Computed values

[LDA] BiSbS3 (Immm) (remark: doubtful: it relaxed to a cell whose proportions differ from the given one's by over 8%): volume = 23.6 Å³/atom
[PBEsol] cesium thallium chloride CsTlCl3 (Fm-3m), +1% uniaxial strain along [110]: volume = 33.6 Å³/atom
[PET-OMat-S (machine-learned potential)] hexagonal close-packed Ni, +3% biaxial strain in the (0001) plane, other dimensions held: lowest optical phonon at the zone centre (negative if imaginary) = 126.2 cm⁻¹
[PBE] strontium zirconium oxide Sr3Zr2O7 (I4/mmm): formation energy = -3.19 eV/atom
[WC] intermetallic CoCu (P4/mmm): density of states within about 0.4 eV of the Fermi level = 1.079 states/eV per atom, spin polarisation near the Fermi level = -67.53 %, largest spin moment on one atom = 1.654 μB
[PBEsol] Si2GeSn (Cm), +1% biaxial strain in the (001) plane: density of states within about 0.4 eV of the Fermi level = 0.096 states/eV per atom, energy relative to the unstrained cell = 2.204 meV/atom, mean in-plane stress, positive in tension = 1.579 GPa
[RPBE] intermetallic FeCo2MnNi4 (P-4m2): volume = 11.6 Å³/atom
[rev-vdW-DF2] tungsten titanium molybdenum telluride WTiMo2Te8 (Pmm2): volume = 25.5 Å³/atom
[r²SCAN] GaAlP2 (R3m): volume = 20.4 Å³/atom
[PBE] vanadium platinum telluride VPtTe4 (P2/m), -1% biaxial strain in the (001) plane: net magnetic moment = 0.28 μB/atom
[MACE-MPA-0 (machine-learned potential)] scandium gallium aluminum nitride ScGaAl2N4 (Cm): volume = 11.8 Å³/atom
[PBE+rVV10L] cobalt palladium indium antimonide Co3Pd3In2Sb2 (Pmm2): density of states within about 0.2 eV of the Fermi level = 0.743 states/eV per atom, spin polarisation near the Fermi level = -30.24 %, largest spin moment on one atom = 1.164 μB